First-principles data

r2SCAN gives Zn2SnGeP4 (space group I-4) a largest longitudinal e of 0.04 C/m², a largest longitudinal d of 0.4 pC/N, a largest shear d of 1.0 pC/N, a size of hydrostatic d of 0.0 pC/N, a largest longitudinal g of 3.4 mV m/N and a largest thickness coupling k2 of 0.0 %.
r²SCAN+rVV10 and r²SCAN predicts that BaAs (space group P6̄2m) has a largest longitudinal e of 0.08 C/m², a largest longitudinal d of 2.6 pC/N, a largest shear d of 5.2 pC/N, a size of hydrostatic d of 0.0 pC/N, a largest longitudinal g of 27.7 mV m/N and a largest thickness coupling k2 of 0.1 %.
r²SCAN+U and PBEsol+U predicts that CoSnO₃ (space group R3c) has a largest longitudinal e of 0.45 C/m², a largest longitudinal d of 1.4 pC/N, a largest shear d of 1.5 pC/N, a size of hydrostatic d of 2.0 pC/N, a largest longitudinal g of 10.3 mV m/N and a largest thickness coupling k2 of 0.5 %.
r2SCAN predicts that Al₂TiO₅ (space group Cmc2₁) has a largest longitudinal e of 0.14 C/m², a largest longitudinal d of 0.8 pC/N, a largest shear d of 5.6 pC/N, a size of hydrostatic d of 1.3 pC/N, a largest longitudinal g of 6.6 mV m/N and a largest thickness coupling k2 of 0.1 %.
r²SCAN+rVV10 and HSE06 gives Mg₃MnSe₄ (space group Pmn2₁) a largest longitudinal e of 0.44 C/m², a largest longitudinal d of 10.7 pC/N, a largest shear d of 14.5 pC/N, a size of hydrostatic d of 0.4 pC/N, a largest longitudinal g of 150 mV m/N and a largest thickness coupling k2 of 3.7 %.
r2SCAN gives Sr₄Sb₆O₁₉ (space group I23) a largest longitudinal e of 0.35 C/m², a largest longitudinal d of 5.1 pC/N, a largest shear d of 8.8 pC/N, a size of hydrostatic d of 0.0 pC/N, a largest longitudinal g of 52.5 mV m/N and a largest thickness coupling k2 of 0.9 %.
r²SCAN+rVV10 and r²SCAN gives Ag₆TaVS₈ (space group P4̄m2) a largest longitudinal e of 0.05 C/m², a largest longitudinal d of 4.6 pC/N, a largest shear d of 8.0 pC/N, a size of hydrostatic d of 0.0 pC/N, a largest longitudinal g of 94.7 mV m/N and a largest thickness coupling k2 of 0.2 %.
r2SCAN gives BeSeO₃·H₂O (space group P2₁2₁2₁) a largest longitudinal e of 0.08 C/m², a largest longitudinal d of 0.9 pC/N, a largest shear d of 4.3 pC/N, a size of hydrostatic d of 0.0 pC/N, a largest longitudinal g of 18.3 mV m/N and a largest thickness coupling k2 of 0.3 %.
r2SCAN predicts that KGeON (space group Pca2₁) has a largest longitudinal e of 0.10 C/m², a largest longitudinal d of 1.6 pC/N, a largest shear d of 2.9 pC/N, a size of hydrostatic d of 0.5 pC/N, a largest longitudinal g of 27.9 mV m/N and a largest thickness coupling k2 of 0.1 %.
r2SCAN predicts that BaAsO₃ (space group P1) has a largest longitudinal e of 0.94 C/m², a largest thickness coupling k2 of 14.8 %, a largest shear thickness coupling k2 of 12.1 % and a largest clamped film e31f of 0.78 C/m².
r²SCAN+rVV10 and r²SCAN gives Mg2HgTe3 (space group Cc) a largest longitudinal e of 0.16 C/m², a largest longitudinal d of 4.2 pC/N, a largest shear d of 7.2 pC/N, a size of hydrostatic d of 0.2 pC/N, a largest longitudinal g of 45.9 mV m/N and a largest thickness coupling k2 of 0.4 %.
r²SCAN and PBEsol+U gives hocartite (Ag₂FeSnS₄) a largest longitudinal e of 0.22 C/m², a largest longitudinal d of 4.7 pC/N, a largest shear d of 8.8 pC/N, a size of hydrostatic d of 0.0 pC/N, a largest longitudinal g of 47.4 mV m/N and a largest thickness coupling k2 of 0.5 %.